First-principles data

Within PET-MAD-S 1.6 (machine-learned potential), silica (Ima2, no. 46) (+1.6% equibiaxial strain in (001)) is found to have an E_strain of 3.917 meV atom⁻¹ and an average in-plane stress (σxx + σyy)/2 (tensile > 0) of 2.117 GPa.